Simulation summary

the aqueous reaction H3PO4 + Ge(OH)3(OGeF(OH)2) → P(O)(OH)2(OGeF(OH)2) + Ge(OH)4, undissociated molecules at 1 mol/L in pure water, no explicit solvent | LC-ωPBE-D3(BJ)/SMD//B3LYP-D4 (remark: checked against only a few measurements) | ΔG_rxn at 25 °C: 2.5 kJ/mol